{"formula": "K2CuSb", "sg": "Cmcm", "xc": "r2SCAN+rVV10", "bulk modulus B [GPa]": 21}